DFT results

We ran LDA on an atomically thin sheet of CdI2-type VBr2 (space group P-3m1, no. 164) (1-layer-thick film) (remark: not the ground state) and found that its cleavage energy E_cl is 0.17 J/m².
We ran optB86b-vdW on a neutral C interstitial in Hf4Cr2CN5 (space group P-3m1, no. 164) (48-atom host supercell) (remark: doubtful) and found that its N(E) within ~0.4 eV of E_F is 0.335 states/eV per atom, its spin polarisation near the Fermi level is -8.98 %, its total magnetic moment per cell is 13.56 μB and its maximum spin magnetic moment on a single atom is 2.288 μB.
When a neutral Ca interstitial in CaPdO3 (space group P6_322, no. 182) (30-atom simulation cell, with respect to the elemental phases) is calculated with GGA-PBEsol, the defect formation energy is -3.06 eV.
We ran PBEsol+D3 on a neutral S interstitial in Hg3ZnS4 (space group P-43m, no. 215) (32-atom simulation cell, with respect to the elemental phases) (remark: doubtful: it includes the strain energy of another functional's geometry) and found that its defect formation energy is 0.89 eV.